Computed values

r2SCAN run on SnTi3 (Cmcm, No. 63), -1% axial strain in the [010] direction finished: density of states within about 0.2 eV of the Fermi energy = 0.876 states/eV per atom, E_strain = 1.020 meV atom⁻¹, uniaxial stress (+ tensile, − compressive) = -1.323 GPa
WC run on ordered FeS0.5Te0.5, 2D sheet, +4.8% in-plane uniaxial strain perpendicular to the shortest lattice vector finished: density of states within about 0.2 eV of the Fermi energy = 0.680 states/eV per atom
PBE run on Hf2Rh3Zn3 (P4mm, No. 99), +0.5% (001) biaxial strain finished: density of states within about 0.2 eV of the Fermi energy = 0.461 states/eV per atom, E_strain = 0.488 meV atom⁻¹, average in-plane stress (σ_xx + σ_yy)/2 (tensile > 0) = 0.862 GPa
optB88-vdW run on tetragonal YC2 (I4/mmm) finished: density of states within about 0.2 eV of the Fermi energy = 0.252 states/eV per atom, average Fermi velocity = 9.460 10⁵ m/s